DFT results

Within GGA-PBEsol, BiPb₂NbO₆ (Amm2, No. 38) is found to have a lowest optical phonon frequency at Γ (imaginary shown as negative) of 44.64 cm⁻¹, a direction-averaged optical dielectric constant of 6.162 and a n_∞ (orientational average) of 2.482.

Within r2SCAN+D3(BJ), C₆H₄N₂Se (P2₁/c, No. 14) (at 1.5 GPa) is found to have a longest C–X distance (X = first-shell neighbor) of 1.387 Å and a volume change of -8.519 %.

Pd₂Al (C2/m, No. 12) was studied in r2SCAN+SOC, where its atomic volume equals 14 Å³/atom.

In₂Al₄P₃Bi₃ (P3m1, No. 156) (in the In₂Al₄P₃Sb₃ lattice) was studied in HSE06, where its calculated E_gap equals 0.0 eV.

Co₇CuN₂ (P4/mmm, No. 123) was studied in r²SCAN, where its magnetic moment equals 1.2 Bohr magnetons per atom.

When SnO (P4/nmm) at ambient pressure is measured, the smallest direct gap is 2.27 eV. Within HSE06+D3, SnO (Cmce, No. 64) (at 6 GPa) is found to have a calculated min. direct gap of 2.096 eV and a directional harmonic mean hole mass ⟨1/m_h*⟩⁻¹ of 0.709 m_0.

Within HSE06, Ge₂Sn₄Se₅Te (P3m1, No. 156) (sheared by +3% between the [1-100] and [11-20] axes) is found to have a calculated E_gap of 0.3 eV.

Cs₂PdS₂ (Immm, No. 71) (in the Cs₂PdSe₂ lattice) was studied in r²SCAN, where its mean nearest-neighbour distance equals 2.937 Å and its average distance from the S site to its 2 nearest neighbors equals 2.451 Å.

Within optB88-vdW, Ti₂NbSnS₈ (P2/m, No. 10) is found to have a DOS near E_F (about ±0.4 eV) of 0.347 states/eV per atom.

Within LDA, ZrTi2SnS8 (P3m1) is found to have a directional harmonic mean hole mass ⟨1/m_h*⟩⁻¹ of 0.881 m_0.

Mg₄Mo₃WN₈ (Imm2, No. 44) was studied in GGA-PBEsol, where its calculated min. direct gap equals 1.609 eV.

GeBi₆Te₁₀ (R-3m, No. 166) (biaxially strained by -1.2% in the (0001) plane) was studied in r2SCAN+D3(BJ), where its (0001) out-of-plane strain equals 1.279 %.